Calculated properties

formula	space group	case	method	result
monoclinic Sb3AsTe3	C2/m	neutral Te vacancy (site 1 of 3), 42 atoms/cell	rVV10	density of states within about 0.4 eV of the Fermi level 0.241 states/eV per atom
monoclinic Hf7NbIn4	Cm	-	r2SCAN meta-GGA	elastic Debye temperature 251.0 K
BaAg2AlSe4	I222	(010) surface, 10.7 Å film	DFT (PBEsol)	work function 5.57 eV
tetragonal AgCu2	I4/mmm	-	r2SCAN meta-GGA	energy of formation 0.10 eV/atom